{"compound": "Na4BiCo3O8", "space_group": "R-3m, no. 166", "method": "DFT-r2SCAN", "magnetic moment [μB/atom]": 0.62}
{"compound": "Cs4IrS4", "space_group": "C2/m, no. 12", "system": "+3% uniaxial strain along [100], other dimensions held", "method": "DFT-HSE06", "remark": "not the ground state", "magnetic moment [μB/atom]": 0.33}
{"compound": "CoB2O4", "space_group": "C2/c, no. 15", "system": "spins up-down-up-down", "method": "DFT-r2SCAN", "magnetic moment [μB/atom]": 0.00}
{"compound": "Ni2FeTaO6", "space_group": "R3, no. 146", "method": "DFT-HSE06", "magnetic moment [μB/atom]": 0.50}